Q: What does PBEsol ΔSCF on r2SCAN+rVV10 geometries give for a surface Rh atom (bonded to 9 Rh, and to Cl of the adsorbate; level with the adsorbate-free surface's top heavy atom; one of 5 alike) beside reacted GaCl3 (split into ClGa (on Rh) and 2 × Cl (on Rh)) on bare Rh(111) slab (at a coverage of 1.01/nm²) (remark: its lab check passed, but had no case like this; other products may be lower)?
A: The Rh 3d5/2 binding energy (referenced to the Fermi level, calibrated to one measured line) is 306.93 eV and the Rh 3d5/2 CLS relative to the substrate component is -0.29 eV.